Crystal	Space group	Case	Method	Remark	Result
calcite-type VBO3	R-3c	temperature: 300	Boltzmann equation in the hybrid HSE06	without scattering by spins	mean lattice thermal conductivity at 300 K by the Boltzmann equation in HSE06 33.75 W/(m K); lattice thermal conductivity in its worst direction at 300 K by the Boltzmann equation in HSE06 32.20 W/(m K); ratio of the best direction's lattice thermal conductivity to the worst's at 300 K by the Boltzmann equation in HSE06 1.07
thorium orthogermanate	I4_1/amd	temperature: 300	Boltzmann equation in the hybrid HSE06	-	mean lattice thermal conductivity at 300 K by the Boltzmann equation in HSE06 11.43 W/(m K); lattice thermal conductivity in its worst direction at 300 K by the Boltzmann equation in HSE06 10.81 W/(m K); ratio of the best direction's lattice thermal conductivity to the worst's at 300 K by the Boltzmann equation in HSE06 1.17; mean width of the phonons, as a share of their frequency, at 300 K by the Boltzmann equation in HSE06 1.24 %; share of the lattice thermal conductivity that is tunnelling between modes at 300 K by the Boltzmann equation in HSE06 2.49 %